Simulation summary

Crystal  Symmetry  System  Functional  Remark  Result
4H-SiC  -  Er at the C position, 4H phase, Er displaced from the quasi-cubic C site into an interstitial-vacancy-like geometry, +3 charge state, 1×10²⁰ defects per cm³, without phonon-electron scattering, isotropic average  r2SCAN + T-matrix and Boltzmann transport  this method missed its lab check on dopants that give free carriers; the defect's scattering is probably a little low  κph at 300 K for a 20 nm phonon-boundary scattering length 19.4 W m⁻¹ K⁻¹; κph at 300 K for a 100 nm phonon-boundary scattering length 33.2 W m⁻¹ K⁻¹; κph at 300 K for a 1000 nm phonon-boundary scattering length 46.0 W m⁻¹ K⁻¹
AlN  -  S_N, charge state +1, free-carrier scattering neglected, defect concentration 1 × 10²⁰ cm⁻³  HSE06 (partly with r2SCAN force constants) + T-matrix and Boltzmann transport  the same calculation in r2SCAN missed its lab check on dopants that give free carriers; the defect's scattering is probably a little low  lattice thermal conductivity perpendicular to the c axis at 300 K 197 W m⁻¹ K⁻¹; lattice thermal conductivity along the c axis at 300 K 184 W m⁻¹ K⁻¹
MgO  Fm-3m  Au on Mg's site, charge -1, no free-carrier scattering  r2SCAN + T-matrix and Boltzmann transport  this method missed its lab check on dopants that give free carriers; the defect's scattering is probably a little low; may not be converged in the phonon mesh  kL (300 K, defect conc. 1e17 cm⁻³) 53.7 W m⁻¹ K⁻¹; lattice thermal conductivity κL (300 K, 1e18 defects/cm³) 53.4 W m⁻¹ K⁻¹; lattice thermal conductivity κl (300 K, 1e19 defects/cm³) 50.6 W m⁻¹ K⁻¹; lattice thermal conductivity at 300 K for a defect concentration of 1 × 10²⁰ cm⁻³ 36.4 W m⁻¹ K⁻¹; lattice thermal conductivity at 300 K for a defect concentration of 1 × 10²¹ cm⁻³ 13.1 W m⁻¹ K⁻¹
diamond (C)  -  Na_C, neutral charge state, spin moment 3 μB, defect density 1×10²⁰ cm⁻³  HSE06 (partly with r2SCAN force constants) + T-matrix and Boltzmann transport  the same calculation in r2SCAN missed its lab check; leaves out scattering by the defect's spin or reorientation; from a small supercell, whose images affect the defect strongly; rough, as an atom is too loosely held to be harmonic  κph at 300 K for a 20 nm phonon-boundary scattering length 63.6 W m⁻¹ K⁻¹; κph at 300 K for a 100 nm phonon-boundary scattering length 177 W m⁻¹ K⁻¹; κph at 300 K for a 1000 nm phonon-boundary scattering length 379 W m⁻¹ K⁻¹
BN  F-43m  vacancy on B's site, charge -3, no free-carrier scattering, 1e20 defects/cm³  HSE06 (partly with r2SCAN force constants) + T-matrix and Boltzmann transport  the same calculation in r2SCAN missed its lab check on dopants that give free carriers; the defect's scattering is probably a little low; a lower structure may have been missed; this charge state may not be the stable one  κph at 300 K for a 20 nm phonon-boundary scattering length 55.8 W m⁻¹ K⁻¹; κph at 300 K for a 100 nm phonon-boundary scattering length 138 W m⁻¹ K⁻¹; κph at 300 K for a 1000 nm phonon-boundary scattering length 286 W m⁻¹ K⁻¹
sapphire (Al₂O₃)  -  Hf_Al, charge state +1, free-carrier scattering neglected, defect concentration 1 × 10²⁰ cm⁻³  PBEsol (partly with r2SCAN force constants) + T-matrix and Boltzmann transport  the same calculation in r2SCAN missed its lab check on dopants that give free carriers; the defect's scattering is probably a little low; may not be converged in the phonon mesh  lattice thermal conductivity perpendicular to the c axis at 300 K 24.8 W m⁻¹ K⁻¹; lattice thermal conductivity along the c axis at 300 K 25.0 W m⁻¹ K⁻¹
wurtzite GaN  P63mc  H on N's site, neutral, H relaxed off the site, like an interstitial beside a vacancy, 1e20 defects/cm³, averaged over directions  r2SCAN + T-matrix and Boltzmann transport  this method missed its lab check  κph at 300 K for a 20 nm phonon-boundary scattering length 16.0 W m⁻¹ K⁻¹; κph at 300 K for a 100 nm phonon-boundary scattering length 31.8 W m⁻¹ K⁻¹; κph at 300 K for a 1000 nm phonon-boundary scattering length 49.3 W m⁻¹ K⁻¹
β-Si₃N₄  -  Sc_Si, direction-averaged, q = -1, n_def = 1e20 cm⁻³, carrier-phonon scattering not included  PBEsol (partly with r2SCAN force constants) + T-matrix and Boltzmann transport  the same calculation in r2SCAN missed its lab check on dopants that give free carriers; this method makes the pure crystal's conductivity far too high  phonon thermal conductivity at 300 K with the defect's mass mismatch but unchanged force constants 143 W m⁻¹ K⁻¹